First-principles data

crystal  space group  system  method  remark  result  experiment
FePt  C2/m  -  DFT (PBE)  -  a-axis length 4.725 angstrom; lattice parameter b 2.728 angstrom; c-axis length 4.656 angstrom  -
ordered Sn0.5Si0.5O2  I-4  (100) face, 13.1 Å thick film  DFT (PBEsol)  -  conduction band minimum below the vacuum level 5.54 eV  -
ordered Sc0.5Ga0.5N  P3m1  (11-20) face, 10.1 Å thick film  DFT (r2SCAN)  -  ionisation energy 4.46 eV  -
CCrNTi  R3m  -  DFT (PBEsol)  not the ground state  N(E) within ~0.2 eV of EF 0.757 states/eV per atom; Fermi-surface average of vF 2.320 10⁵ m/s; DOS spin polarization near EF 42.36 %; largest local spin magnetic moment μ_spin 1.355 Bohr magnetons  -
h-PRuZr  -  (10-10) face, 11.1 Å thick film  DFT (PBE)  -  N(E) within ~0.2 eV of EF 0.673 states/eV per atom  -
HfOS  P213  (001) face, 8.4 Å thick film  HSE06@PBE  -  calculated lowest direct bandgap 3.535 eV  -
Nb  -  (110) face, 4.7 Å thick film  MACE-MPA-0 (machine-learned potential)  -  E_surf 2.01 J m⁻²  Nb (Im-3m): mean surface energy = 2.21 J/m² (at melting point, in vacuum, zero creep)
Pt  -  film, in (111) orientation,, approx. thickness 14 Å, Cu instead of the outermost Pt  DFT (PBEsol)  -  N(E) within ~0.2 eV of EF 1.163 states/eV per atom  -